First-principles data

Task: estimate the LDA result for AgHg2InTeSe3 (Cm) (remark: doubtful: it includes the strain energy of another functional's geometry).
Answer: mixing energy relative to AgHg2InSe4 and AgHg2InTe4 in the I-42m structure 5.841 meV per atom